DFT results

Ba2Sr6RhPd (Fm-3m) by r²SCAN (remark: metallic, and in good metals electrons carry most of the heat) => bulk modulus divided by modulus of rigidity 1.73, longitudinal speed of sound 3.00 km s⁻¹, transverse wave speed cT 1.72 km s⁻¹, mean sound velocity vm 1.91 km s⁻¹, Debye temperature 159 K, minimum phonon thermal conductivity 0.28 W/mK
ZnIrNiTi (F-43m) by r²SCAN => mean Bader basin volume V_Bader of Ti 8.9 Å³, mean Bader basin volume V_Bader of Ni 12.8 Å³, mean Bader basin volume V_Bader of Ir 20.7 Å³, mean Bader basin volume V_Bader of Zn 11.0 Å³
In4MgLaO8 (R3m) by r²SCAN => shear modulus 35.0 GPa, Young's modulus 96.8 GPa, Poisson's ratio 0.38, mass density 6.27 g/cm^3, bulk modulus B 136 GPa, universal anisotropy index A^U 0.67
Zr6TiBi2 (P-62m) by r²SCAN => imaginary dielectric function ε2 (interband only) at 3 eV 15, imaginary dielectric function ε2 (interband only) at 5 eV 10
C12H8Cl2N2O2Os (Pc) by r2SCAN+rVV10 => E_coh with spin-orbit coupling 5.33 eV/atom
TaFe9Al2 (P4/mmm) by r²SCAN => volume-normalised absorption cross-section of a small spherical particle in water over 400–700 nm 13 μm²/μm³, volume-normalised absorption cross-section of a small spherical particle in water over 700–1350 nm 3.4 μm²/μm³
In2CuSe2S2 (C2) by r2SCAN+rVV10 => elastic constant C46 0.7 GPa
Hf4SiC2As (P-6m2) by r²SCAN => ρλ along the worst axis 45.5 ×10⁻¹⁶ Ω m²
CeGdNi2As2 (P-3m1) by r²SCAN => mean atomic volume 19.0 Å3/atom
RbTlInCl6 (P312) by r2SCAN+rVV10 => electron occupation of the 4p subshell per rubidium atom 6.0, band center ε_4p − E_VBM of occupied Rb states -9.88 eV, electron occupation of the 6s subshell per thallium atom 1.5, band center ε_6s − E_VBM of occupied Tl states -4.44 eV, electron occupation of the 6p subshell per thallium atom 1.0, electron occupation of the 5s subshell per indium atom 0.8
RbP5 (Pmc21) by r2SCAN+rVV10 shifted to the HSE06 gap => real part of the refractive index for E ∥ a at 589 nm 3.12, real part of the refractive index for E ∥ b at 589 nm 2.70, index of refraction for c-polarized light (589 nm) 3.51
PtCuLa2O6 (P21/c) by r2SCAN+U => Cu spin moment magnitude (with SOC) 0.68 μB, total ms (with SOC) 0.99 μB per formula unit
ZnCu (C2/m) by r²SCAN => mean Bader basin volume V_Bader of Cu 12.6 Å³, mean Bader basin volume V_Bader of Zn 12.4 Å³
BaIrGe3 (I4mm) by r²SCAN => mean atoms-in-molecules (AIM) charge on Ba 1.24 e, mean atoms-in-molecules (AIM) charge on Ir -1.08 e, mean atoms-in-molecules (AIM) charge on Ge -0.05 e
In3Tl2KF12 (R-3m) by r²SCAN => E above hull 19 meV/atom, cohesion energy 3.93 eV/atom, mass density 5.23 g/cm^3, ΔEf with SOC -2.641 eV/atom
RbHC4O4Cl6 (C2/c) by r2SCAN+rVV10 => elastic constant C11 19.4 GPa, elastic constant C12 12.6 GPa, elastic constant C13 9.0 GPa, elastic constant C22 21.8 GPa, elastic constant C23 10.4 GPa, elastic constant C33 25.6 GPa
Tl2Ti2O5 (C2/m) by r²SCAN => principal component of the electric field gradient at the thallium site -6.15 ×10²¹ V/m², EFG asymmetry parameter η at the Tl site 0.70, principal component of the electric field gradient at the titanium site -2.48 ×10²¹ V/m², EFG asymmetry parameter η at the Ti site 0.61, magnitude of the Ti quadrupole coupling constant 14.8 MHz, highest Ti NQR frequency 3.05 MHz
Zn4CuSr2Ge3 (P-4m2) by r²SCAN (remark: metallic, and in good metals electrons carry most of the heat) => transverse wave speed cT 2.25 km s⁻¹, mean sound velocity vm 2.51 km s⁻¹, Debye temperature 278 K, minimum phonon thermal conductivity 0.67 W/mK
Na3TbEr2S6 (C2/m) by r²SCAN => mean atoms-in-molecules (AIM) charge on Na 0.87 e, mean atoms-in-molecules (AIM) charge on Tb 1.96 e, mean atoms-in-molecules (AIM) charge on Er 1.97 e, mean atoms-in-molecules (AIM) charge on S -1.42 e
MgMo2Si2 (P4/mbm) by r²SCAN => imaginary dielectric function ε2 (interband only) at 3 eV 16, imaginary dielectric function ε2 (interband only) at 5 eV 12
VTlHCl6 (P1) by r2SCAN + SOC => orbital moment μL of V for spins parallel to [1 −0.95 0.13] -0.011 μB, orbital moment μL of V for spins parallel to [−0.37 0.27 1] -0.022 μB
SrGeOS (Pbcm) by r²SCAN => bulk modulus divided by modulus of rigidity 1.86, longitudinal speed of sound 4.48 km s⁻¹, transverse wave speed cT 2.50 km s⁻¹, mean sound velocity vm 2.79 km s⁻¹, Debye temperature 297 K, minimum phonon thermal conductivity 0.68 W/mK
CsMgScI6 (P312) by r2SCAN+rVV10 => ΔE(VB1–VB2) 0.00 eV
FeAmO3 (Pnma) by r2SCAN+U => m*_DOS (electrons) 7.9 mₑ, effective density of states in the conduction band at 300 K 5.5e+20 per cm³, gap to the next-higher conduction band in the same spin channel 0.00 eV, spin splitting between the conduction band edges 0.92 eV, effective mass of a hole (m*h) 3.1 mₑ, hole DOS effective mass 1.9 mₑ